First-principles data

aqueous Si-Si cleavage reaction between HF and the Si(OH)₃-SiH₃ cluster model of silicon, no further explicit waters, etchant at 1 mol/L, direct path with no adduct | r²SCAN-D4/SMD//B3LYP-D4 (remark: this method missed its lab check) | Gibbs energy barrier at 25 °C (largest rise from the reactants or any minimum reached first) 140.4 kJ/mol | log10 of the Eyring rate per bond in s⁻¹ (25 °C, 1 mol/L of etchant) -11.8
water attack on the SiN_x model cluster Si(NHSiH₃)₂(NH₂)-NH₂ in the aqueous phase with rupture of the Si–N bond, pure water, 3 explicit water molecules added, associative alternative to the lowest pathway identified | ωB97M-V/SMD//B3LYP-D4 (remark: this method missed its lab check; ωB97M-V's Si-N barriers are far below those from measured etch rates) | Gibbs energy barrier at 25 °C (largest rise from the reactants or any minimum reached first) 82.0 kJ/mol
the aqueous cleavage of the Si-C bond of SiF3-CH3 (a cluster model of a low-k organosilicate) by water, 2 further explicit waters, in pure water, associative path | ωB97M-V/SMD//B3LYP-D4 (remark: this method missed its lab check) | Gibbs energy barrier at 25 °C (largest rise from the reactants or any minimum reached first) 157.6 kJ/mol | log10 of the Eyring rate per bond in s⁻¹ (25 °C, in pure water) -14.8
water-induced Ge–Si bond scission in aqueous Ge(SiH₃)₃-SiH₃ (a molecular model of SiGe), direct mechanism in pure water, no adduct, 3 extra explicit H2O, alternative to the lowest-energy path found | ωB97M-V/C-PCM//B3LYP-D4 (remark: this method missed its lab check; ωB97M-V's barriers for Ge and SiGe are far above those from measured etch rates) | Gibbs energy barrier at 25 °C (largest rise from the reactants or any minimum reached first) 233.5 kJ/mol